KAgCl2 (potassium silver chloride) (Cmcm, #63) / r²SCAN+rVV10 / ⟨V_Bader⟩(K): 21.0 Å³ / ⟨V_Bader⟩(Ag): 23.1 Å³ / ⟨V_Bader⟩(Cl): 31.3 Å³
C2H3AgN6O2 (P21/c, #14) / r²SCAN+rVV10 / single-crystal elastic constant C46: -0.4 GPa
FrMnAlF6 (Imma) / r²SCAN+U / energy separation to the next valence band of the same spin: 0.38 eV
RbMgMnBr5 (rubidium magnesium manganese bromide) (C2/c, #15) / r²SCAN+U+rVV10 / antiferromagnetic transition temperature: 2.6 K / mean-field transition temperature TMF: 3.4 K / Curie-Weiss temperature θCW: -3.4 K / total magnon bandwidth W_mag: 0.35 meV / fastest spin-wave speed: 0.27 km s⁻¹ / lowest spin-wave speed c_min: 0.14 km s⁻¹
BaAg2AlS4 (barium silver aluminum sulfide) (I222, #23) / DFT-r2SCAN / interband ε2 at 3 eV: 0.61 / interband ε2 at 5 eV: 4.9
ZrMnPd6 (P4/mmm) / DFT-r2SCAN / density of electronic states at εF: 0.61 per eV per atom
Y2Au3Al4Si (yttrium gold aluminum silicide) (P-4m2, #115) / DFT-r2SCAN / plasma energy: 4.75 eV / vF,rms: 6.92 ×10⁵ m/s / product of electrical resistivity ρ and carrier mean free path λ: 16.0 ×10⁻¹⁶ Ω m² / plasma frequency along the direction where it is lowest: 3.32 eV / largest principal plasma frequency: 5.32 eV / ρ × λ (best axis): 13.2 ×10⁻¹⁶ Ω m²
YSrBS4 (P21/m, #11) / DFT-r2SCAN / mean atomic volume: 21.0 A^3/atom
MgSb2 (magnesium antimonide) (Immm, #71) / r²SCAN+rVV10 / single-crystal elastic constant C11: 87.5 GPa / single-crystal elastic constant C12: 22.0 GPa / single-crystal elastic constant C13: 62.4 GPa / single-crystal elastic constant C22: 142 GPa / single-crystal elastic constant C23: 13.7 GPa / single-crystal elastic constant C33: 88.7 GPa
intermetallic Sc4IrBi2 (I4/mcm, #140) / DFT-r2SCAN / ⟨V_Bader⟩(Sc): 12.8 Å³ / ⟨V_Bader⟩(Ir): 29.4 Å³ / ⟨V_Bader⟩(Bi): 45.5 Å³
Sc3PtGa2 (P4/mmm) / DFT-r2SCAN (remark: metallic, and in good metals electrons carry most of the heat) / bulk/shear modulus ratio: 2.22 / longitudinal elastic wave velocity (vl): 4.76 km s⁻¹ / shear wave velocity: 2.53 km s⁻¹ / average acoustic velocity: 2.82 km s⁻¹ / Debye temperature TD: 319 K / minimum phonon thermal conductivity: 0.78 W m-1 K-1
Ni2FePdO6 (R3) / r²SCAN+U / number of 3d electrons per nickel atom in filled states: 8.1 / DOS-weighted average of E − EF over occupied Ni 3d states: -3.05 eV / number of 3d electrons per iron atom in filled states: 5.7 / DOS-weighted average of E − EF over occupied Fe 3d states: -5.74 eV / number of 4d electrons per palladium atom in filled states: 7.9 / DOS-weighted average of E − EF over occupied Pd 4d states: -4.08 eV